First-principles data

According to r²SCAN, Mg3Ag2 (#139) has an average Mg Bader charge of 1.38 e and an average Ag Bader charge of -2.07 e.
At the r²SCAN level, Ba6Au3F (#36) shows an average Ba Bader charge of 1.08 e, an average Au Bader charge of -1.85 e and an average F Bader charge of -0.92 e.